DFT results

With PET-OMAD-S (machine-learned potential), we obtain for Ca2GaSi3 in Pmm2 a Hill shear modulus of 30.55 GPa, an isotropic Young's modulus in the Voigt–Reuss–Hill (VRH) scheme of 78.26 GPa, a ν_VRH of 0.281, an aggregate compressional wave velocity VP of 5.604 km/s, a S-wave velocity of the polycrystalline material of 3.095 km/s and a ΘD (elastic) of 376.3 K.
Calculations on trigonal Hf1 Pt1 S4 in P-3m1 (+2% (0001) biaxial strain) with rVV10 yield a volume per atom of 21.5 A^3/atom.
With HSE06, we obtain for Ti3Mo2WGe2Si in Amm2 a heat of formation of -0.53 eV atom⁻¹.
Calculations on rhombohedral As1 H1 Mg2 in R-3m with WC yield a me* of 0.39 mₑ.
Calculations on cubic Al1 Au1 Hf1 in F-43m with PET-OMAD-S (machine-learned potential) yield a Hill shear modulus of 63.92 GPa, an isotropic Young's modulus in the Voigt–Reuss–Hill (VRH) scheme of 165.8 GPa, a c11 of 206.7 GPa, a c12 of 100.7 GPa, a c44 of 72.43 GPa and a ν_VRH of 0.297.
Calculations on cubic Mo1 Zn4 in Im-3m with HSE06 yield a total magnetic moment per atom of 0.76 μB/atom.
With PBEsol, we obtain for half-Heusler LuNiSb (at p = 12 GPa) (remark: without LO-TO splitting) a top zone-centre optical mode of 233 cm^-1.
Calculations on trigonal C2 Hf3 Si2 Ti1 in P3m1 with r2SCAN+rVV10 yield a volume per atom of 14.7 A^3/atom.
With MS-B86bl, we obtain for cubic Al4 Co1 Sc3 in Im-3m a total magnetic moment per atom of 0.27 μB/atom.
With PBEsol, we obtain for MgIr3 in Imm2 (-2.25% biaxial strain in the (001) plane) a volume per atom of 13.9 A^3/atom.
With HSEsol, we obtain for orthorhombic Mg3 Zr1 in Cmmm a calculated bandgap of 0.00 eV.
Calculations on Hg5SSe4 in I-4 with r2SCAN+D3(BJ)-ATM yield a volume per atom of 28.4 A^3/atom.
With rev-vdW-DF2, we obtain for Fe3Cd in Cmmm (remark: doubtful: a reported test of magnetic order or of stability may not show what is said of it) a total magnetic moment per atom of 1.79 μB/atom.
With LDA, we obtain for trigonal F1 Mn1 Te1 in P3m1 (remark: not the ground state; without LO-TO splitting) a top zone-centre optical mode of 271 cm^-1.
Calculations on hexagonal Na1 P1 Rb2 in P63/mmc with LDA (remark: doubtful) yield an orientationally averaged effective hole mass (harmonic average) of 1.047 mₑ.
Calculations on ScTlGeBr6 in P312 with PET-MAD-S 1.6 (machine-learned potential) (remark: without LO-TO splitting) yield a top zone-centre optical mode of 243 cm^-1.
With MACE-MPA-0+D3(BJ) (machine-learned potential), we obtain for Si2Se3S in P21 a bulk elastic modulus of 17 GPa.
With HSE06, we obtain for tetragonal Cu2 Ni1 Pt1 in P4/mmm a density of states within about 0.2 eV of the Fermi energy of 0.405 states/eV per atom.
With PBEsol, we obtain for TlGe2Sb in I-42d a bulk elastic modulus of 44 GPa.
Calculations on TiP-type zirconium monoarsenide (applied [11-20]–[0001] shear of +3.6%) with SCAN+rVV10 yield a density of states within about 0.2 eV of the Fermi energy of 0.304 states/eV per atom, a strain energy of 9.637 meV per atom and a shear stress τ of 4.233 GPa.
Calculations on monoclinic As1 Cl2 F1 in Cm (at p = 4.5 GPa) with HSE06+D3(BJ) yield a calculated Eg^dir of 4.579 eV.
With r²SCAN, we obtain for ZrRuPtZn in Pmmm a theoretical density of 12.04 g/cm3, an average nearest-neighbor distance of 2.700 Å, a cell parameter a of 3.525 Å, a b-axis length of 4.091 Å, a c-axis lattice parameter of 4.329 Å and an average of the 14 shortest interatomic distances from the Pt site of 2.923 Å.
With evGW0@r2SCAN, we obtain for monoclinic Br1 Cl3 Se2 Sr4 in Cm a calculated Eg^dir of 5.651 eV.
With TPSSh, we obtain for tetragonal Ag1 K1 Te1 in P4/nmm a calculated bandgap of 1.48 eV.
With r²SCAN, we obtain for Ta2Nb in I4/mmm a ΘD (elastic) of 256.1 K.
Calculations on tetragonal Cl4 Cu1 Ga1 in I-4 with r²SCAN (remark: without LO-TO splitting) yield a top zone-centre optical mode of 358 cm^-1.
Calculations on spinel trizirconium tetranitride with PET-OMat-S (machine-learned potential) yield an ω_max(Γ) of the simulation cell of 758.1 cm^-1.
Calculations on monoclinic Br1 I5 K2 Th1 in Cm with HSE06+D3(BJ) yield a me* of 1.15 mₑ.
With PBEsol, we obtain for MnNi7 in Fm-3m a c44 of 152.3 GPa, a largest on-site spin moment of 3.154 μ_B, a ν_VRH of 0.286, an aggregate compressional wave velocity VP of 6.312 km/s, a S-wave velocity of the polycrystalline material of 3.457 km/s and a ΘD (elastic) of 522.0 K.
With r²SCAN, we obtain for trigonal Cl6 Cu1 Li1 Sr1 in P312 a total magnetic moment per atom of 0.22 μB/atom.
Calculations on tetragonal Hf2 Sb3 Sn1 in P-4m2 with r²SCAN yield a minimum optical phonon frequency ω_min at the Γ point (imaginary modes negative) of 60.02 cm^-1.
With PBEsol, we obtain for rhombohedral YFO (YFeO3) in R-3c (remark: doubtful) a bulk elastic modulus of 171 GPa.